Simulation summary

According to r2SCAN+rVV10//rev-vdW-DF2, the decomposition of adsorbed MoOCl4 to adsorbed MoCl4 and adsorbed O on silicon-terminated tetragonal MoSi2(112) with 12.1 preadsorbed oxygen atoms per square nanometer (1.24 nm² cell) (remark: the same calculation in rev-vdW-DF2 missed its lab check on clean surfaces' barriers; the layer has a lower arrangement that the search missed; the barrier may be too high, as the path starts above the reactants' lowest state; the surface itself rearranges; may include a further rebuilding of the surface; it binds differently on the clean surface; the clean surface's value is doubtful) has a change in transition-state energy from the clean surface, with both energies relative to the gas of 3.29 eV. At the r2SCAN+rVV10 level, the reaction Si-O + H2O → Si-OH + H-O of one molecule with one Si-O bond in amorphous CaMgSi2O6 (at one 1.68 Å bond picked as typical, with the attacked Si bonded to 4 O, and the leaving O to 2 Si and 1 Ca at angles of 89° and 124° to the bond) (remark: this method missed its lab check on reaction energies; a learned potential made the glass; other bonds change too; the search is unsure in glasses with a metal; includes a lasting rearrangement of the glass) shows a ΔE_rxn (vs. free molecule + empty glass, negative = favourable) of 0.34 eV. At the HSE06 ΔSCF on r2SCAN+rVV10 geometries level, a Mo atom (in C2H5Cl3Mo; bonded to C and 3 Cl, and to O of the surface) of the adsorbed product of the step O-MoCl4* + BEt3 → O-MoEtCl3* + BEt2Cl (earlier: MoCl5 binds at O-H and loses Cl as HCl) on (101)-oriented α-cristobalite SiO2 with a single-silanol surface concentration of 4.9 × 10¹⁴ cm⁻² (coverage 0.61 per nm²) (remark: not checked against measurements; the product may have lower forms; about the mean of a spin-split line; functionals disagree widely; less sure for a transition metal in a compound) shows a core-level Mo 3d5/2 binding-energy shift (relative to Mo bonded to 6 C in gaseous hexacarbonylmolybdenum) of 3.47 eV. At the r2SCAN-D4//ωB97X-D3(BJ) level, the gas-phase dissociative ionization e⁻ + Ir(allyl)(CO)3 → Ir(allyl)(CO)2 + CO⁺ + 2 e⁻ (remark: not checked against measurements) shows a reaction threshold energy from thermochemistry at 0 K of 14.86 eV. According to r2SCAN ΔSCF, Ge on Al's site in wurtzite AlN in P63mc (charge +1, atom: Al with 4 N at 1.87 to 1.92 Å, 3.1 Å from the defect) (remark: such values missed their lab check, which had only other elements) has an Al 2p core-level shift (CLS) referenced to the ideal bulk crystal of 0.57 eV, an Al 2p initial-state CLS vs. defect-free bulk of 0.57 eV and a final-state term of the Al 2p CLS (referenced to the defect-free bulk) of 0.00 eV. According to r2SCAN molecular dynamics, a recoiling N atom in Si3N4 (β-Si3N4 structure, off the threefold axes, bonded to 3 Si, 182-atom cell at 0 K, kicked along [0.1 -0.05 -0.05 1], 38° from pointing at a bonded neighbour, on a line that passes 1.1 Å from the Si atom 1.4 Å ahead, one trajectory after a recoil of 20.6 eV) has a PE at 292.77 fs, referenced to the perfect lattice of 13.55 eV. According to RPBE//r2SCAN+rVV10, the removal of one surface atom as Ru(g) on F-adsorbed RuAl(110) (θ = 1.0 F/nm², initially adsorbate-free surface) (1.00 nm² cell) (remark: not checked against measurements; an upper bound; r2SCAN+rVV10's magnetism here may be an artefact) has a lowest-energy removal cost among the sites examined, any ligands taken off the surface of 6.06 eV. At the rev-vdW-DF2 level, an ordered monolayer of the thiol C6H5F9S (R-SH → RS* + ½ H2, R = 1H,1H,2H,2H-perfluorohexyl) on adsorbate-free Ag(111) surface (2.32 molecules per nm², 1 per cell) (remark: not checked against measurements) shows a work function of the surface without the monolayer of 4.78 eV. At the detailed balance with unit sticking on optB88-vdW//rev-vdW-DF2 level, IrH(PF3)4 adsorbed on the Al/Ir-terminated IrAl(110) surface (remark: the same calculation in rev-vdW-DF2 missed its lab check on binding energies) shows a log10(k_d/s⁻¹) for desorption at 200 °C of 10.1, a log10(k_d/s⁻¹) for desorption at 300 °C of 11.4 and a log10(k_d/s⁻¹) for desorption at 400 °C of 12.2. At the LDA level, wurtzite AlN alloyed with Gd at 33.3% of the cation sites ((0001) film at +3% biaxial strain, one quasi-random Al32Gd16N48 cell, single domain) (remark: not checked against measurements) shows an elastic stiffness constant C11 of 224 GPa, an elastic stiffness constant C12 of 112 GPa, an elastic stiffness constant C13 of 114 GPa, an elastic stiffness constant C33 of 205 GPa and an elastic stiffness constant C44 of 84 GPa. At the HSE06 on r2SCAN geometries level, an In atom (neighbours O at 2.05, 2.06, 2.08 and 2.11 Å; nearest metal Zn at 3.23 Å; 2.56 Å from the defect) at an O vacancy holding two H (charge +1; as two H on metals; the missing O was bonded to 2 In and 1 Ga; nearest metals Ga at 1.7 Å, In at 2.1 Å, Zn at 3.1 Å, In at 3.3 Å and Zn at 3.3 Å) in non-crystalline In–Ga–Zn oxide with [In]:[Ga]:[Zn] = 5:1:6 (remark: a learned potential made the glass; the structure isn't a minimum in HSE06; this method's Ga and In couplings were 30 to 70% too small in two measured radicals; the isotropic part lacks core polarization; this form is never the stable one in HSE06) shows an A_iso(¹¹⁵In) of -63.5 MHz, a ¹¹⁵In hyperfine interaction along the principal axis of weakest coupling of -61.7 MHz, a ¹¹⁵In HFCC (intermediate-magnitude principal component) of -63.7 MHz and a principal value of A(¹¹⁵In) with the largest magnitude of -65.1 MHz. According to LC-ωPBE-D3(BJ)/SMD//B3LYP-D4, Si-Si cleavage by aqueous HF/HCl in silicon modeled as the Si(SiH3)2(OH)-SiH3 cluster (3 further explicit waters, etchant at 1 mol/L, its parts already together, associative path) (remark: this method missed its lab check) has a ΔG_RC relative to isolated reactants (T = 25 °C) of 16.5 kJ/mol, a Gibbs free energy of the first transition state (Si-F bond formation and 2 H transfers) relative to the separated reactants at 25 °C of 80.9 kJ/mol, a free energy of the adduct intermediate relative to the isolated reactants at 25 °C of 74.5 kJ/mol, a ΔG(25 °C) for separated reactants → TS2 (2 H transfers accompanying Si–Si cleavage) of 135.9 kJ/mol and a free energy of the product complex with respect to the isolated reactants at 25 °C of -75.8 kJ/mol. At the r²SCAN level, B4-type GaN with 50% of its cation sites occupied by Sc, columnar dopant ordering along the c axis (stress-free, Ga24Sc24N48 cell) (remark: not checked against measurements) shows a stiffened longitudinal acoustic velocity along c of 6.88 km/s. At the GGA-PBEsol level, Ru substituting for Al at the (112)[1-10] symmetric tilt grain boundary in θ-CuAl2 (one solute atom per 0.83 nm²) (remark: not checked against measurements; a lower, rearranged form isn't counted; the fracture surfaces are metastable) shows a Rice-Wang change in work of separation per solute atom, solute left in its as-cleaved position (negative if embrittling) of 1.21 eV. According to r2SCAN+rVV10, the reaction MoCl5 → MoCl4* + Cl* at a full inhibitor layer of hexafluoroacetylacetone (enol) (bound by Hhfac → C5HO2F6* + ½ H2; 2.8 per nm²) on bare TiN(100) surface (1.78 nm² cell) (remark: not checked against measurements; a product has no bond to the surface, and might desorb; other bonds change too) has a reaction energy with the products still adsorbed, referenced to the separated reactants of -1.29 eV. At the LDA level, aluminum-doped Hf0.5Zr0.5O2, monoclinic P21/c polymorph, 6.25% cation-site substitution, 1.56% of O sites vacant as compensation (clamped to the polar phase's (001) plane at +1% biaxial strain, in its own lowest orientation, one quasi-random Hf15Zr15Al2O63 cell) (remark: not checked against measurements) shows a one third of the trace of the static dielectric tensor at fixed strain of 17.8, an out-of-plane static dielectric constant at constant strain, long and twofold axes lying in the film plane of 20.5, a one third of the trace of the optical dielectric tensor of 5.01, a lowest eigenvalue of the clamped static dielectric tensor of 15.0, an intermediate principal component of the static permittivity tensor (clamped) of 17.9 and a maximum principal value of the clamped static dielectric tensor (constant strain) of 20.6. At the binary-encounter-Bethe (BEB) theory on Hartree-Fock orbitals with an ωB97M-V threshold level, gaseous YCl3 (name: yttrium trichloride) (remark: not checked against measurements; Hartree-Fock's electronic state may differ from DFT's) shows an electron-impact ionization rate constant (Maxwellian EEDF, T_e = 2 eV) of 2.1e-16 m³/s, an electron-impact ionization rate constant (Maxwellian EEDF, T_e = 3 eV) of 2.2e-15 m³/s, an electron-impact ionization rate constant (Maxwellian EEDF, T_e = 5 eV) of 1.7e-14 m³/s and an electron-impact ionization rate constant (Maxwellian EEDF, T_e = 10 eV) of 9.2e-14 m³/s. At the CCSD(T)//ωB97X-D3(BJ) level, the gas-phase EI fragmentation pathway TiCl3Br + e⁻ → TiCl2Br + Cl⁺ + 2e⁻ (remark: not checked against measurements; some of this molecule's thresholds have a large triples correction) shows a reaction threshold energy from thermochemistry at 0 K of 16.88 eV. According to a collision-limit estimate on ωB97M(2)//PBE0-D3(BJ), the gas-phase reaction TiCpCl3 → TiCpCl2 + Cl (remark: not checked against measurements) has a common logarithm of an upper bound on the high-pressure-limit rate constant in s⁻¹ at 200 °C of -21.4, a common logarithm of an upper bound on the high-pressure-limit rate constant in s⁻¹ at 300 °C of -14.5 and a common logarithm of an upper bound on the high-pressure-limit rate constant in s⁻¹ at 400 °C of -9.7. According to r2SCAN-D4//ωB97X-D3(BJ), the gas-phase DI channel e⁻ + HfCl3Br → 2e⁻ + HfCl3⁺ + Br (remark: not checked against measurements) has a reaction threshold energy from thermochemistry at 0 K of 12.35 eV. According to PBE0-D3(BJ)/SMD//B3LYP-D4, Ge–Ge oxidation in GeH(GeH3)(OH)–GeH3 (Ge cluster model) by CH3CO3H(aq) (3 further explicit waters, etchant at 1 mol/L, multistep oxidation) (remark: this method missed its lab check; ωB97M-V's barriers for Ge and SiGe are far above those from measured etch rates) has a ΔG‡ at 25 °C (maximum rise in G from the reactants or any prior minimum) of 93.6 kJ/mol and a base-10 logarithm of the per-bond Eyring rate in s⁻¹ at 25 °C and an etchant concentration of 1 mol L⁻¹ of -3.6. At the r2SCAN ΔSCF level, the metal atom (of those within 4 Å) whose 1s level changes most at an O vacancy (charge +2) in non-crystalline In–Ga–Zn oxide with [In]:[Ga]:[Zn] = 1:1:4 (remark: not checked against measurements; a learned potential made the glass; some sites include a lasting rearrangement of the glass) shows a site-to-site variation (1σ) in the In 3d core-level shift across the 4 sites where the atom in question is In of 0.10 eV and a site-to-site variation (1σ) in the Zn 2p core-level shift across the 11 sites where the atom in question is Zn of 0.34 eV. According to LC-ωPBE-D3(BJ)/SMD//B3LYP-D4 with no outer waters and a literature proton hydration energy, the aqueous equilibrium [PbF2(H2O)] ⇌ [PbF2(OH)]⁻ + H⁺ (remark: the same calculation in ωB97M-V/SMD missed its lab check; the method's mean absolute error on like measurements is 4.1 log units) has an acid dissociation exponent at 25 °C of 12.7. At the CCSD(T)//ωB97X-D3(BJ) level, the gas-phase dissociative electron attachment e⁻ + CCl2BrI → CCl2I + Br⁻ (remark: not checked against measurements) shows a reaction threshold energy from thermochemistry at 0 K of -1.04 eV.